- cubic LaH3, uniaxial strain ∥ [110]: +0.5%: PBE (remark: doubtful) wavenumber of the lowest-lying optical phonon at the Brillouin zone centre (negative if imaginary) 252.7 1/cm